crystal & case & functional & remark & result \\
\hline
bare (110)-oriented rutile SnO2 surface & etch step *OH + *OH → *O + H2O(g) (H2O forming from OH and a neighbouring OH; once the site has reacted with 2 HF), 1.29 nm² cell & transition-state theory on rev-vdW-DF2//r²SCAN+rVV10 & not checked against measurements; sensitive to the slab's thickness; the initial surface may have a lower form; the products lie above the transition state & log₁₀ k at 25 °C (barrier crossing, k in s⁻¹) -21.0; log₁₀ k at 250 °C (barrier crossing, k in s⁻¹) -6.2; log₁₀ k at 600 °C (barrier crossing, k in s⁻¹) 1.7 \\
the reaction Ni(CH2CHCH2)2* → Ni(CH2CHCH2)* + CH2CHCH2* on Ni/Si-terminated NiSi(111) precovered with 5.2 CH3 per nm² & 1.16 nm² cell & RPBE//rev-vdW-DF2 & the saddle has no imaginary mode on a rigid slab; the surface itself rearranges; the layer rearranges into a higher form than its reference, and a lower one may exist; getting through the layer probably has a higher barrier; the saddle is mainly another motion than the bond's breaking; it binds differently on the clean surface & TS energy shift, covered minus clean surface, gas-referenced 3.40 eV \\
Mo–O bond cleavage in MoO2(OH)-OMoO2OH (a cluster model of MoO3) by F⁻ in aqueous solution & 3 further explicit waters, etchant at 1 mol/L, a path on which the metal first binds the new group & DLPNO-CCSD(T)/CBS//B3LYP-D4 plus ωB97M-V/SMD solvation & this method missed its lab check; the metal has fewer neighbors than in many solids, so may react far more easily than its film; the metal may hold too few waters; ωB97M-V's barriers on metals are below measured ones; forms with a further bridge, which can be much lower, were left out & Δ‡G at 25 °C (greatest increase from the reactants or any preceding local minimum) 53.9 kJ mol⁻¹; log10(k_Eyring/s⁻¹) per bond at 25 °C with 1 mol/L etchant 3.3 \\
Ir(acac)3* → Ir(acac)2* + acac* on H-precovered Ir(211) (5.5 H/nm²) & 1.82 nm² cell, acac: acetylacetonate & harmonic transition-state theory on r²SCAN+rVV10//rev-vdW-DF2 & the same calculation in rev-vdW-DF2 missed its lab check on clean surfaces' barriers; DFT didn't follow the whole path; may be too fast, as any rise to the separated fragments isn't counted & log10 k_fwd (s⁻¹) at 200 °C 1.6; log10 k_fwd (s⁻¹) at 300 °C 3.9; log10 k_fwd (s⁻¹) at 400 °C 5.5 \\